## amorphous InGaZnO4 (cooled at 3 K/ps), In atom (neighbours O at 2.13, 2.14, 2.21, 2.23 and 2.30 Å; nearest metal Zn at 2.90 Å; 2.03 Å from the defect) with the most spin in its sphere at an O vacancy (charge +1; the missing O was bonded to 2 In, 1 Ga and 1 Zn; nearest metals Zn at 1.8 Å, In at 2.0 Å, Ga at 2.1 Å, In at 3.1 Å and Ga at 3.6 Å)
LAK on r2SCAN geometries results
remark: not checked against measurements; a learned potential made the glass; it may ionize in a larger cell; the isotropic part lacks core polarization; this form is never the stable one in HSE06
¹¹⁵In hyperfine tensor average (A_xx + A_yy + A_zz)/3: 2452 MHz
¹¹⁵In HFCC (smallest-magnitude principal component): 2371 MHz
principal value of A(¹¹⁵In) with the second-largest magnitude: 2375 MHz
largest-magnitude principal value of the ¹¹⁵In hyperfine tensor: 2611 MHz

## amorphous In-Zn oxide (In:Zn = 5:1), In atom (neighbours O at 2.13, 2.14, 2.17, 2.22, 2.26 and 2.27 Å; nearest metal In at 3.14 Å; 3.04 Å from the defect) at interstitial H (charge 0; as H on metal; nearest metals Zn at 1.9 Å, Zn at 2.8 Å, Zn at 3.0 Å, In at 3.0 Å and In at 3.1 Å)
DFT (r2SCAN) results
remark: a learned potential made the glass; this method's Ga and In couplings were 30 to 70% too small in two measured radicals; the isotropic part lacks core polarization; this form is never the stable one in HSE06
¹¹⁵In hyperfine tensor average (A_xx + A_yy + A_zz)/3: -42.7 MHz
¹¹⁵In HFCC (smallest-magnitude principal component): -41.8 MHz
principal value of A(¹¹⁵In) with the second-largest magnitude: -42.5 MHz
largest-magnitude principal value of the ¹¹⁵In hyperfine tensor: -43.8 MHz

## amorphous In-Ga-O with In:Ga = 3:1, In atom (neighbours O at 2.02, 2.10, 2.20, 2.21 and 2.26 Å; nearest metal Ga at 3.16 Å; 2.41 Å from the defect) at an O vacancy (charge +1; the missing O was bonded to 3 In and 1 Ga; nearest metals Ga at 1.9 Å, In at 2.1 Å, In at 2.4 Å, In at 2.5 Å and In at 3.7 Å)
LAK on r2SCAN geometries results
remark: not checked against measurements; a learned potential made the glass; the isotropic part lacks core polarization; this form is never the stable one in HSE06
¹¹⁵In hyperfine tensor average (A_xx + A_yy + A_zz)/3: 32.4 MHz
¹¹⁵In HFCC (smallest-magnitude principal component): 27.7 MHz
principal value of A(¹¹⁵In) with the second-largest magnitude: 29.6 MHz
largest-magnitude principal value of the ¹¹⁵In hyperfine tensor: 39.9 MHz

## amorphous In-Ga-Zn-O (In:Ga:Zn = 1:1:2), In atom (neighbours O at 2.14, 2.16, 2.18, 2.21, 2.22 and 2.44 Å; nearest metal In at 3.20 Å; 5.08 Å from the defect) at an O vacancy (charge +1; the missing O was bonded to 2 In and 2 Zn; nearest metals Zn at 1.7 Å, In at 2.3 Å, In at 2.8 Å, Zn at 3.1 Å and Ga at 3.1 Å)
HSE06 on r2SCAN geometries results
remark: not checked against measurements; a learned potential made the glass; it may ionize in a larger cell; this method's Ga and In couplings were 30 to 70% too small in two measured radicals; the isotropic part lacks core polarization; this form is never the stable one in HSE06
¹¹⁵In hyperfine tensor average (A_xx + A_yy + A_zz)/3: 104 MHz
¹¹⁵In HFCC (smallest-magnitude principal component): 103 MHz
principal value of A(¹¹⁵In) with the second-largest magnitude: 103 MHz
largest-magnitude principal value of the ¹¹⁵In hyperfine tensor: 107 MHz